Calculated properties

With r²SCAN+rVV10, we obtain for the reaction Mo(PhEt)2 → C16H19Mo* + H* (by C-H scission; Mo(PhEt)2 = bis(ethylbenzene)molybdenum) at a full inhibitor layer of aniline (bound by aniline → C6H6N* + ½ H2; 2.7 per nm²) on bare W(110) (1.48 nm² cell) a Bader net atomic charge of the reacting C at the saddle point of -0.20 e and a Bader net atomic charge of the reacting H at the saddle point of -0.13 e.
With r²SCAN+rVV10, we obtain for the reaction Ru(tmm)(CO)3 → C7H5O3Ru* + H* (by C-H scission; Ru(tmm)(CO)3 = tricarbonyl(trimethylenemethane)ruthenium) at a full inhibitor layer of 1,2-ethanedithiol (bound by ethanedithiol → C2H5S2* + ½ H2; 3.2 per nm²) on clean Ru(0001) surface (slab cell with a surface area of 1.57 nm²) a Bader net atomic charge of the reacting C at the saddle point of -0.21 e and a Bader net atomic charge of the reacting H at the saddle point of -0.09 e.